When URhGa₅ [P4/mmm] (uniaxially strained by +2.4% along [100], zero transverse strain) is calculated with MACE-MPA-0 (machine-learned potential), the lowest zone-center optical phonon frequency (negative if imaginary) is 94.35 1/cm.
When Zn3STe2 [Imm2] is calculated with Stillinger-Weber (force field), the lowest zone-center optical phonon frequency (negative if imaginary) is 80.90 1/cm.
When C₁₀H₆Cl₂N₂S₂ [P1̄] (under an applied pressure of 2 GPa) is calculated with r2SCAN+D3(BJ), the lowest zone-center optical phonon frequency (negative if imaginary) is 67.45 1/cm.
We ran PET-OMAD-S (machine-learned potential) on Mg₄Au₃Ga [R3̄m] and found that its lowest zone-center optical phonon frequency (negative if imaginary) is 46.24 1/cm.
When La3Pt2N3P2 [I4/mmm] is calculated with MACE-MPA-0 (machine-learned potential), the lowest zone-center optical phonon frequency (negative if imaginary) is -41.75 1/cm.
When ScPt₅Sb [P4/mmm] is calculated with HISS, the lowest zone-center optical phonon frequency (negative if imaginary) is 87.78 1/cm.
We ran PET-MAD-S 1.6 (machine-learned potential) on ZnInAsS [R3m] and found that its lowest zone-center optical phonon frequency (negative if imaginary) is 57.46 1/cm.
We ran GFN1-xTB (tight binding) on Be₄CdTe₅ [I4̄m2] and found that its lowest zone-center optical phonon frequency (negative if imaginary) is 47.10 1/cm.